DFT results

Task: estimate the DFT-PBE result for NaAlSi (P4/nmm) (+1% biaxial strain in the (110) plane, other dimensions held).
Answer: DOS within ~0.2 eV of E$_{F}$ 0.136 states/eV per atom, strain energy E$_{s}$ 0.825 meV per atom and average in-plane stress (tensile positive) 0.842 GPa

Task: estimate the DFT-r2SCAN result for RuPd$_{2}$Pt$_{3}$Si$_{3}$ (Amm2).
Answer: ΔE$_{f}$ -0.64 eV atom⁻¹

Task: estimate the PBE+D3(BJ) result for MgGeN2 (R3m) (remark: doubtful: the gap is so narrow that the bands may be inverted).
Answer: m$_{e}$* 0.11 m₀

Task: estimate the DFT-PBEsol result for ZrCr$_{2}$N$_{3}$ (I4/mmm) (remark: not the ground state).
Answer: ΔE$_{f}$ -0.90 eV atom⁻¹

Task: estimate the DFT (LDA) result for W$_{4}$S$_{3}$Se$_{5}$ (P3m1) (+2% biaxial strain in the (0001) plane) (remark: doubtful: the gap is so narrow that the bands may be inverted).
Answer: m$_{e}$* 0.40 m₀

Task: estimate the TPSS result for cubic double perovskite MgSr$_{2}$TeO$_{6}$ (Fm$\bar{3}$m).
Answer: m$_{e}$* 0.36 m₀

Q: What does DFT-PBE give for a freestanding sheet of GeIn$_{2}$STe$_{3}$ (on the lattice of GeAs2STe3)?
A: The DOS within ~0.2 eV of E$_{F}$ is 0.292 states/eV per atom.

Task: estimate the DFT-PBE result for Sc$_{3}$Zn$_{2}$InO$_{8}$ (Cm) (+1% biaxial strain in the (010) plane).
Answer: m$_{e}$* 0.33 m₀

Q: What does rev-vdW-DF2 give for sulfur (P3$_{2}$21) (-0.75% biaxial strain in the (0001) plane)?
A: The minimum optical phonon frequency ω$_{min}$ at the Γ point (imaginary modes negative) is 23.60 cm^-1.

Q: What does DFT-PBEsol give for ScBi$_{2}$FeO$_{6}$ (R3) (-1.5% uniaxial strain along [0001]) (remark: not the ground state)?
A: The mean strain normal to the load axis is 0.263 %.

Q: What does GW (G₀W₀@PBE) give for GaAlPAs (Pmm2) (-1.6% uniaxial strain along [010])?
A: The theoretical bandgap is 1.64 eV.

Task: estimate the GFN1-xTB (tight binding) result for B$_{2}$NP (Pmm2).
Answer: atomic volume 12.4 Å^3/atom